Calculated properties

Formula & System & Theory & Remark & Adsorption energy, negative when adsorption is favourable [eV] \\
\hline
CH4 adsorbed on α-cristobalite SiO2(101) with 2.4 OSiMe3 and 2.4 OH per nm² & coverage 0.61 per nm², intact & r2SCAN+rVV10 & not checked against measurements; one of several forms of this termination & -0.22 \\